amorphous Si₂N₂O surface bearing 1.7 NH₂ groups, 3.4 OH groups and 3.4 NH groups per square nanometer, etch step (*N)(*O)2SiF + HF(g) + HF(g) → (*N)(*O)SiF2 + *OH + HF(g) (HF breaking the Si-O back bond, with a second HF as the proton's relay), Si bound before reaction to one F (1.59 Å), two O (1.62 and 1.62 Å) and one N (1.70 Å), of which the 1.62 Å bond breaks, 1.18 nm² in-plane cell
functional: r2SCAN+rVV10
remark: not checked against measurements; one patch of a glass that a learned potential made; one site of one small amorphous model; the surface is metastable, as it has a lower form
total adsorption energy of the two co-adsorbed reactants (negative for exothermic adsorption): -1.54 eV

OH-terminated amorphous HfO₂ (6.7 OH nm⁻²), Cl atom (bonded to S; accepting an H bond from O; one of 2 alike) of intact adsorbed SOCl2, adsorbate coverage of 0.84 per nm²
functional: r2SCAN ΔSCF on r2SCAN+rVV10 geometries
remark: its lab check passed, but had no case like this; one small patch, and a learned potential made the glass; at best metastable, as a reacted form is lower; less sure, as electrons probably drifted into a level that the hole pulls down
Cl 2p3/2 core-level binding energy (CLBE, from the surface's pre-adsorption vacuum level, aligned to one measured peak): 204.46 eV

a-InGaZnO (In:Ga:Zn = 1:3:2), Ga atom (neighbours O at 1.83, 1.83 and 1.94 Å; H at 1.55 Å; nearest metal Zn at 2.78 Å; 1.55 Å from the defect) at interstitial H (charge -1; as H on metal; nearest metals Ga at 1.6 Å, Zn at 2.3 Å, Zn at 2.4 Å, Ga at 2.7 Å and Zn at 3.1 Å)
functional: r2SCAN
remark: such values missed their lab check; a learned potential made the glass; usually not the lowest form at this charge
quadrupole interaction constant C_Q of the ⁷¹Ga nucleus: 22.8 MHz
quadrupole asymmetry parameter η: 0.65

an extra Sn atom in organosilicate glass (SiCOH) with one methyl group to each Si, charge 0, mean over cells
functional: HSE06 on r2SCAN geometries
remark: not checked against measurements; the glass is a bond-switching model; a lower path may be missing
migration barrier over 10 Å from the lowest-energy site: 2.30 eV

Σ3 (110) twist grain boundary in bcc Mo, tension normal to the boundary at 0 K, lateral lattice fixed, 39-site bicrystal, minimum width 2.7 Å, boundary spacing 15 Å, 450 eV cutoff
functional: r2SCAN
average transverse stress at the stress maximum along the load axis, positive in tension: 21.7 GPa
tangential stress on the boundary plane at the peak normal stress: 0.1 GPa

gaseous ZnEt(NMe2), name: (dimethylamido)(ethyl)zinc
functional: G0W0@ωB97X-D3(BJ)//ωB97X-D3(BJ)
remark: not checked against measurements
EB of occupied level 14 (numbered from the HOMO, degenerate levels grouped): 16.6 eV
EB of occupied level 15 (numbered from the HOMO, degenerate levels grouped): 19.7 eV
EB of occupied level 16 (numbered from the HOMO, degenerate levels grouped): 20.1 eV
EB of occupied level 17 (numbered from the HOMO, degenerate levels grouped): 22.5 eV
EB of occupied level 18 (numbered from the HOMO, degenerate levels grouped): 23.7 eV
EB of occupied level 19 (numbered from the HOMO, degenerate levels grouped): 26.9 eV

magnesium-doped Hf₀.₅Zr₀.₅O₂, antipolar orthorhombic phase (Pbca), 6.25% of cation sites doped, 3.12% of oxygen sites vacant as compensation, εxx = εyy = +2% referred to the polar phase's (001) plane, this phase's own lowest-energy orientation, one SQS realization, Hf₁₅Zr₁₅Mg₂O₆₂
functional: r2SCAN+rVV10
unit-cell volume per cation site: 33.86 Å^3
in-plane film stress, averaged over the two in-plane directions (tensile > 0): 6.3 GPa

a-InGaZnO (In:Ga:Zn = 3:1:1), In atom (bonded to 5 O; 3.46 Å from the defect) at interstitial H (charge +1; as a hydroxyl; nearest metals In at 2.6 Å, Ga at 2.7 Å, In at 2.7 Å, In at 2.8 Å and In at 2.8 Å)
functional: r2SCAN
remark: not checked against measurements; a learned potential made the glass; without the cell's charged background, about 0.2 eV higher per unit of positive charge; with the core hole its sign may differ
initial-state ΔBE(In 1s) vs. the In mean in the defect-free film: 0.06 eV
change in the atom's initial-state In 1s binding energy on introducing the defect: 0.00 eV

clean rutile TiO₂(110), surface Ti atom (bonded to 5 O, and to Cl of the adsorbate; 1.3 Å below the adsorbate-free surface's top heavy atom; one of 2 alike) beside the adsorbed product of the step Si2Cl6 → SiCl3* + SiCl3* (SiCl3 = trichlorosilyl), adsorbate coverage of 0.87 per nm²
functional: r2SCAN ΔSCF on r2SCAN+rVV10 geometries
remark: its lab check passed, but had no case like this; its calibration, in a metal, may not carry over; the product may have lower forms; less sure, as electrons probably drifted into a level that the hole pulls down; less sure for a transition metal in a compound
Ti 2p3/2 core-level binding energy (CLBE, from the surface's pre-adsorption vacuum level, aligned to one measured peak): 463.60 eV

Ru in P63/mmc, adsorbed atomic I on the (0001) surface, unreconstructed, with the A step (close-packed, with a square microfacet), on the vicinal (01-19) surface with terraces 10.5 Å wide on average, between A and B steps in turn, one I per 8.1 Å of step, with I in the terrace's middle, in an hcp hollow, bonded to 3 Ru of the terrace
functional: PBEsol
remark: converged only to about 0.04 eV
ΔΦ relative to the clean surface: -0.18 eV

Ti in P63/mmc, Li on Ti's site at the top of the slip by 1/3[-12-10] on (10-10)
functional: r2SCAN
remark: this method probably overstates the magnetism
dNN(Li), site closest to fault plane: 2.67 Å
nearest-neighbor distance of Li far from the fault: 2.865 Å

F on O's site in amorphous In-Ga-Zn oxide (In:Ga:Zn = 2:1:1), at an O site originally bonded to Ga at 1.86 Å, Ga at 1.90 Å, In at 2.05 Å
functional: HSE06 (relaxed in HSE06)
remark: a learned potential made the glass; not checked against measurements; one site in one model; one of its charges may have a lower form; includes a lasting rearrangement of the glass
(+/−) level's depth below the conduction band minimum: -0.29 eV

Si in Fd-3m, interstitial W at the 90° Shockley partial, Burgers vector 1/6⟨112⟩, line along ⟨110⟩, glide plane (111), core structure: glide set, with the single-period reconstruction, one defect per 15.4 Å of line
functional: dielectric-dependent r2SCAN hybrid on r2SCAN geometries
remark: the same calculation in r2SCAN missed its lab check
defect–dislocation binding energy for q = 0, positive for attraction: 0.81 eV

amorphous Ga-Zn-O with Ga:Zn = 1:2, O atom (neighbours Zn at 1.91 Å (which has 4 O), Zn at 1.94 Å (4 O), Zn at 1.96 Å (4 O), Ga at 2.05 Å (4 O)), defect-free quenched configuration #7, spectral broadening 1 eV, measured ZnO peak used as the energy calibration standard
functional: r2SCAN with half a core hole
remark: such values missed their lab check; a learned potential made the glass
oxygen K-edge photoabsorption onset (defined by σ reaching 0.25 Mb): 532.62 eV
centre of gravity of the oxygen K-edge X-ray absorption spectrum over 528–548 eV: 538.99 eV
position of the 1st of 3 absorption peaks at the O K edge: 535.1 eV
position of the 2nd of 3 oxygen K-edge absorption peaks: 537.3 eV
position of the 3rd of 3 oxygen K-edge X-ray absorption peaks: 542.8 eV

otherwise uncovered (101̄0) surface of AlN, reaction H2(g) + Cl* → H* + HCl(g) (exchange with a surface group; the molecule's H atom bonds to the surface group's Cl atom, and the rest of the molecule stays on the surface) at a surface Al atom, H adsorbed on a neighbouring N atom, 1.23 nm² slab cell
functional: r2SCAN+rVV10
remark: not checked against measurements; no saddle was found
energy barrier measured from the adsorbed state: 2.77 eV

α-cristobalite SiO2(101) with 4.9 single silanols per nm², band of the antisymmetric C-H stretch of CH2 bonded to C and O (the higher in wavenumber of 2 such; one mode per cell) at the reacting site after the step O-HfCl3* + glycol → O-HfCl2(OCH2CH2OH)* + HCl (earlier: HfCl4 binds at O-H and loses Cl as HCl), 1.6 nm² cell
functional: r2SCAN+rVV10
remark: not checked against measurements; the product may have lower forms
per-cell infrared absorption intensity for light polarized normal to the surface: 0.1 km/mol

La₂Hf₂O₇ in the amorphous state, reaction Hf-O + NH3 → Hf-NH2 + H-O of one molecule with one Hf-O bond, at one typical bond
functional: r2SCAN+rVV10
remark: this method missed its lab check on reaction energies; a learned potential made the glass; the search is unsure in glasses with a metal; the attacked bond doesn't fully break
ΔEr with respect to the isolated gas molecule and the empty glass host (exothermic if < 0): 1.77 eV

amorphous In-Ga-Zn oxide (In:Ga:Zn = 3:1:2), O atom (bonded to 2 In and 1 Ga; 2.70 Å from the defect) at an O vacancy holding two H (charge +2; as one H on metal and a hydroxyl; the missing O was bonded to 1 In and 2 Zn; nearest metals Zn at 1.9 Å, Zn at 2.0 Å, In at 2.1 Å, In at 3.3 Å and Ga at 3.4 Å)
functional: r2SCAN
remark: not checked against measurements; a learned potential made the glass; without the cell's charged background, about 0.2 eV higher per unit of positive charge; with the core hole its sign may differ
initial-state ΔBE(O 1s) vs. the O mean in the defect-free film: -0.39 eV
change in the atom's initial-state O 1s binding energy on introducing the defect: 0.09 eV

wurtzite GaN in P63mc, Nb on Ga's site, charge +1, spin 1/2, about C1 symmetry, nucleus: Ga with 4 N at 1.93 to 1.96 Å, 3.28 Å from the atom with the most spin, the higher in isotropic coupling's size of 2 such
functional: PBEsol on HSE06 geometries
remark: the isotropic part lacks core polarization
A_iso(⁶⁹Ga): 138 MHz
anisotropic part (A∥ − a_iso)/2 of the ⁶⁹Ga hyperfine interaction: 4.65 MHz

a-InGaZnO (In:Ga:Zn = 1:3:6), O atom (bonded to 1 In, 2 Ga and 1 Zn; 2.83 Å from the defect) at an O vacancy holding two H (charge 0; as two H on metals; the missing O was bonded to 2 Ga and 1 Zn; nearest metals Ga at 1.8 Å, Ga at 1.9 Å, Zn at 2.5 Å, Ga at 2.6 Å and Zn at 3.2 Å)
functional: HSE06 on r2SCAN geometries
remark: such values missed their lab check; a learned potential made the glass; the sign means little, as η is near 1
¹⁷O quadrupole coupling constant (C_Q): -4.40 MHz

B1 MgO, Na substitutional on Mg next to a Ti substitutional on Mg, charge -1, spin 1, about C2v symmetry, nucleus: Ti with 6 O at 2.13 to 2.20 Å, part of the defect and with the most spin
functional: r2SCAN on HSE06 geometries
remark: transition-metal guests' couplings missed their lab check; much of the isotropic part may be the PAW potential's error; the orbital term is left out, and may be large; in a test radical the isotropic part was over 25% off the all-electron value
⁴⁷Ti isotropic hyperfine coupling constant: 23.4 MHz

alpha-Al2O3 in R-3c, La on Al's site next to Zn on Al's site, charge 0, spin 1/2, about C1 symmetry, nucleus: O with 2 Al at 1.87 to 1.91 Å, 1 Zn at 2.06 Å, 1 O at 2.14 Å and 1 La at 2.19 Å, 2.14 Å from the atom with the most spin
functional: DD-PBE0 on HSE06 geometries
isotropic ¹⁷O hyperfine constant A_iso: -83.6 MHz
electron–nuclear dipolar coupling constant T for ¹⁷O (A∥ = A_iso + 2T): -58.4 MHz
nuclear quadrupole coupling constant of ¹⁷O: -5.34 MHz
spin-up minus spin-down electron count in the atom's Voronoi cell: 0.342 electrons

Cu in Fm3̄m, No. 225, Ni_Cu-H_i pair, 1.55 Å pair in a 108-site cell, 3 host atoms common to both first shells, H–Cu coordination number 3
functional: r2SCAN
Ni magnetic moment: 0.00 μ_B
H magnetic moment: 0.00 μ_B

orthorhombic Hf₀.₅Zr₀.₅O₂ sandwiched between two TiN(111) electrodes with 5.6 extra O/nm², Ti atom (bonded to 4 N at 2.05 to 2.13 Å and 2 O at 2.14 to 2.21 Å; bonded to the added N; in the electrode's outer plane that the polarization points towards) at interstitial N (1.5 Å outside the electrode's outer plane that the polarization points towards) in a stack
functional: LAK ΔSCF on r2SCAN geometries
remark: atoms' shifts narrowly missed their lab check; one small model of the interface; the oxide has a head-to-head domain wall; includes a wider rearrangement of the stack
Ti 2p3/2 BE (vs. EF, calibrated to one measured line): 454.73 eV
ΔBE of Ti 2p (reference: mean line inside the electrode, defect absent): -0.29 eV

anatase TiO2 with 1 Zn for Ti and 2 Ta for Ti in 16 formula units, lowest arrangement found, stress-free, space group P-4m2, the ideal anatase cell's axes a ≤ b
functional: PBEsol on r2SCAN+rVV10 geometries
remark: not checked against measurements
average titanium Born charge along a: 6.54 e
bb component of the Born effective charge tensor averaged over Ti sites: 6.54 e
mean cc component of the Born effective charge tensor of Ti: 5.49 e
average zinc Born charge along a: 2.65 e
bb component of the Born effective charge tensor averaged over Zn sites: 2.65 e
mean cc component of the Born effective charge tensor of Zn: 2.86 e

GaAs(110) (clean surface), etch step *GaBr + HBr(g) → *GaBr-Br + H (on 1 As), where Br is shared with Ga (HBr splitting its H-Br bond; once the site has reacted with 1 HBr), computational cell spanning 1.35 nm² in the surface plane
functional: RPBE//r2SCAN+rVV10
remark: not checked against measurements
initial-state adsorption energy Ead (negative for binding): -0.15 eV
energy of the product state with respect to the non-interacting reactants: -0.19 eV

amorphous Ga-Zn oxide (Ga:Zn = 5:1), Ga atom (bonded to 5 O at 1.84 to 2.03 Å), defect-free, quenched sample 4
functional: LAK on r2SCAN geometries
remark: such values missed their lab check; a learned potential made the glass
quadrupole interaction constant C_Q of the ⁷¹Ga nucleus: -8.6 MHz

reaction Sc(Me-amd)Cp2* → Sc(Me-amd)(Cp)* + (Cp)* on Al/Sc-terminated Al3Sc(111) precovered with 3.4 C2H5 per nm², 2.03 nm² cell, Me-amd: N,N'-dimethylacetamidinate
functional: harmonic transition-state theory on RPBE//rev-vdW-DF2
remark: may be too fast, as any rise to the separated fragments isn't counted; the reactant is unbound in this method, so this means little
decadic logarithm of the forward rate coefficient in s⁻¹ at 200 °C: -14.2
decadic logarithm of the forward rate coefficient in s⁻¹ at 300 °C: -9.7
decadic logarithm of the forward rate coefficient in s⁻¹ at 400 °C: -6.5

ordered Hf₀.₅Zr₀.₅O₂ in Pc, No. 7, Ga substitutional on Hf next to a H interstitial, polar orthorhombic phase, Hf and Zr in alternate (001) planes, charge +1, spin 1/2, about C1 symmetry, nucleus: Ga with 5 O at 1.92 to 2.01 Å and 1 H at 2.15 Å, part of the defect, 2.5 Å from the atom with the most spin
functional: HSE06
remark: a lower, rearranged state exists
e²qQ/h for ⁶⁹Ga: 16.5 MHz
η: 0.69
spin-up minus spin-down electron count in the atom's Voronoi cell: -0.001 electrons
s-projected spin magnetization within the atom's PAW sphere: -0.002 electrons
p-orbital spin population in the atom's PAW sphere: -0.002 electrons
atomic d spin population ρd (PAW sphere): 0.002 electrons

polar orthorhombic (Pca21) HfO₂ with Y on 6.25% of the cation sites and compensating vacancies on 1.56% of the O sites, biaxially strained (-1%) (001) film, single Hf₃₀Y₂O₆₃ SQS, coherent polarization reversal by exchange of the polar and nonpolar spacer layers
functional: r2SCAN+rVV10
cell volume per cation at the saddle point: 33.00 Å^3
theoretical E_gap (at the transition state): 4.25 eV

gas-phase dissociative ionization e⁻ + Cu(OtBu) → Cu⁺ + OtBu + 2 e⁻
functional: CCSD(T)//ωB97X-D3(BJ)
remark: not checked against measurements
minimum energy thermochemically required for the reaction at 0 K: 10.68 eV

a shorted capacitor of wurtzite Al0.67Sc0.33N (0001) between Pt(111) electrodes, 8 cation planes thick, ordered alloy with zigzag chains of the rarer cation, fcc Pt strained to fit the film, single domain, with 1/3 O added for each outermost cation at its top interface
functional: r2SCAN+rVV10
remark: not checked against measurements; an interface reacted; such voltages were far off in lab checks, mostly with the wrong sign
built-in potential at zero displacement field (top minus bottom electron barrier): -0.72 V